Formula  Symmetry  Case  Theory  Remark  Arrhenius activation energy at 300 °C of the net-transport (not tracer) diffusivity of Mo (in the basal plane) [eV]  Log10 of the net-transport (not tracer) diffusivity of Mo in cm²/s at 100 °C (in the basal plane)  Log10 of the net-transport (not tracer) diffusivity of Mo in cm²/s at 300 °C (in the basal plane)  Log10 of the net-transport (not tracer) diffusivity of Mo in cm²/s at 400 °C (in the basal plane)  Prefactor of the net-transport (not tracer) diffusivity of Mo (in the basal plane) [cm²/s]  Activation volume of the net-transport (not tracer) diffusivity of Mo (in the basal plane) [atomic volumes]
MoSi2  I4/mmm, no. 139  0.2 at% Si above stoichiometry  r2SCAN + transition-state theory with r2SCAN vibrations  this method missed its lab check on diffusion in compounds; a lower path may exist; may not be converged with the cell's size  4.42  -63.6  -42.7  -36.9  0.0002  -0.20